optB88-vdW//rev-vdW-DF2 run on surface reaction IrCl₃* + H* ⟶ IrCl₂* + HCl* on the Ir(111) slab (remark: the same calculation in rev-vdW-DF2 missed its lab check; only an estimate, as no saddle converged) finished: activation barrier from reactants adsorbed at infinite separation = 1.00 eV
r2SCAN+rVV10//rev-vdW-DF2 run on elementary step cyclo[C(CH₂CH₃)(O)CHCHCHCHCH]* + O* -> cyclo[C(CH₂CH₃)(O)CCHCHCHCH]* + OH* on the Mo(321) surface (remark: the same calculation in rev-vdW-DF2 missed its lab check) finished: activation barrier from reactants adsorbed at infinite separation = 1.62 eV
optB88-vdW//rev-vdW-DF2 run on the reaction RuOF4* + Zn* → RuOF3* + ZnF* on Ru(0001) (remark: the same calculation in rev-vdW-DF2 missed its lab check; the saddle is only one stage's, and another may be higher; DFT didn't follow the whole path; the top lies below the separated reactants or products) finished: activation barrier from reactants adsorbed at infinite separation = -0.05 eV
rev-vdW-DF2 run on the reaction H2* + Cl* → HCl* + H* on Rh(111) precovered with 6.0 I per nm², 1.01 nm² cell (remark: this method missed its lab check on clean surfaces' barriers; DFT didn't follow the whole path) finished: activation barrier from reactants adsorbed at infinite separation = 1.05 eV, reverse activation energy relative to the separately adsorbed products = 0.75 eV
rev-vdW-DF2 run on NiCl₂* + SiI₃* -> NiCl* + SiClI₃* on Si-terminated NiSi₂ (111) (remark: this method missed its lab check; only an estimate, as no saddle converged; the top lies below the separated reactants or products) finished: activation barrier from reactants adsorbed at infinite separation = 0.18 eV
RPBE//rev-vdW-DF2 run on the reaction Al(C2H5)3F* + RhF5* → Al(C2H5)2F* + Rh(C2H5)F5* on Al/Rh-terminated RhAl(110) (remark: a bond is so stretched that an adsorbate may be little more than its pieces; the barrier may be far too high, as the path may not begin at the reactant's lowest pose; the path may not begin at the reactant's pose; only an estimate, as no saddle converged; a reactant or product has no intact minimum) finished: activation barrier from reactants adsorbed at infinite separation = 1.73 eV